{"formula": "Zr2Sn2GeC3", "sg": "Cmm2", "xc": "DFT (PBE)", "remark": "doubtful: the cell and its end members may not have kept one structure", "ΔH_mix relative to Sn₄GeC₃ (P4̄3m) and Zr₄GeC₃ (P4̄3m) [meV atom⁻¹]": 46.29}
{"formula": "Zr₃SnGeC₃", "sg": "R3m, #160", "xc": "DFT (PBE)", "remark": "doubtful: the cell and its end members may not have kept one structure", "ΔH_mix relative to Sn₄GeC₃ (P4̄3m) and Zr₄GeC₃ (P4̄3m) [meV atom⁻¹]": 6.280}
{"formula": "ZrSn3GeC3", "sg": "R3m", "xc": "DFT (PBE)", "ΔH_mix relative to Sn₄GeC₃ (P4̄3m) and Zr₄GeC₃ (P4̄3m) [meV atom⁻¹]": -3.113}